Computed values

[DFT (r2SCAN)] SnHg₂Cd₂S₅ (tin mercury cadmium sulfide) in Imm2: ΔE_f = -0.4 eV/atom
[MACE-MPA-0 (machine-learned potential)] Ga3AlAsSb3 in Cm: ΔE_f = -0.2 eV/atom
[hybrid DFT (HSE06)] Mg₂ZnS₂Se in Cmc2₁: ΔE_f = -1.3 eV/atom
[hybrid DFT (HSE06)] CdGa₂SiO₆ in R3: ΔE_f = -1.9 eV/atom
[DFT (r2SCAN)] Sr2BaCaMg2P2As2 in Cm: ΔE_f = -1.2 eV/atom
[DFT (r2SCAN)] Ca₂Os₂Si₂C in C2/m: ΔE_f = -0.6 eV/atom
[r²SCAN+SOC] Hf₂TlN (hafnium thallium nitride) in P6₃/mmc: ΔE_f = -1.0 eV/atom
[DFT (PBEsol)] MgZnS₂ (magnesium zinc sulfide) in I-42d: ΔE_f = -1.1 eV/atom
[r²SCAN+SOC] Ti₃Mo₃SnGe (titanium molybdenum tin germanide) in R3: ΔE_f = -0.3 eV/atom
[DFT (r2SCAN)] Ag₂CdSiTe₄ in I-42m: ΔE_f = -0.2 eV/atom
[MACE-MPA-0 (machine-learned potential)] MgPb₂SnSe₃S in Pm: ΔE_f = -0.7 eV/atom
[DFT (PBEsol)] Zn₂STe in R3m: ΔE_f = -0.5 eV/atom
[SG4] intermetallic IrGa₂ in P-62m: ΔE_f = -0.4 eV/atom
[WC] intermetallic Ta₂ZnGa₃ in R-3m (remark: doubtful: it includes the strain energy of another functional's geometry): ΔE_f = -0.2 eV/atom
[MS2] SrPbCu₂Sb₂ (strontium lead copper antimonide) in P-3m1 (remark: doubtful: it includes the strain energy of another functional's geometry): ΔE_f = -0.3 eV/atom
[hybrid DFT (HSE06)] intermetallic Ir₂CuZn₄ in Cmmm (remark: doubtful: it includes the strain energy of another functional's geometry): ΔE_f = -0.3 eV/atom